Computed values

Within DFT-r2SCAN, zinc diarsenide (ZnAs2) [No. 14] is found to have a formation enthalpy of -0.22 eV atom⁻¹. When it is measured, the formation enthalpy is -7.6 kcal/mol, or -0.11 eV/atom (298 K).